Computed values

Calculations on ZnCuRhMg [F-43m] with r2SCAN yield a permittivity at 633 nm (ε1) of -8.9 and a permittivity at 633 nm (ε2) of 12.